Simulation summary

CH₃CH₂I(ads) → CH₃CHI(ads) + H(ads) on Rh(111) at a PF₃ precoverage of 3.0 nm⁻², slab cell with a surface area of 1.01 nm² by harmonic transition-state theory on rev-vdW-DF2 (remark: this method missed its lab check on clean surfaces' barriers; the barrier may be too high, as the path starts above the reactants' lowest state; any barrier to entering the layer is left out; only an estimate, as no saddle converged; may be too fast, as any rise to the separated fragments isn't counted; a reactant or product has no intact minimum; further bonds break past the saddle) -> log10 of the reactive uptake coefficient at 300 °C, excluding site blocking by the layer 0.0
the reaction Mo((CH3)3CN)2Cl2* → Mo((CH3)3CN)Cl2* + (CH3)3CN* on Mo(110) precovered with 11.4 O per nm², 1.75 nm² cell by harmonic transition-state theory on rev-vdW-DF2 (remark: this method missed its lab check on clean surfaces' barriers; the layer has a lower arrangement that the search missed; the layer rearranges into a higher form than its reference, and a lower one may exist; may be too fast, as any rise to the separated fragments isn't counted) -> log10 of the reactive uptake coefficient at 300 °C, excluding site blocking by the layer -0.8
the reaction CH3CH(CH3)OH* → CH3CH(CH2)OH* + H* on Ir(111) precovered with 7.8 Cl per nm², 1.03 nm² cell by harmonic transition-state theory on RPBE//rev-vdW-DF2 (remark: the layer rearranges into a higher form than its reference, and a lower one may exist; the search may have missed a lower arrangement of the layer; may be too fast, as any rise to the separated fragments isn't counted) -> log10 of the reactive uptake coefficient at 300 °C, excluding site blocking by the layer -24.9